First-principles data

With DFT (PBEsol), we obtain for CuIrS2 [P21/m] an E_form of -0.32 eV per atom.
Calculations on Co3PtCu3 [R3m] with vdW-DF2 (remark: doubtful: it includes the strain energy of another functional's geometry) yield an E_form of 0.19 eV per atom.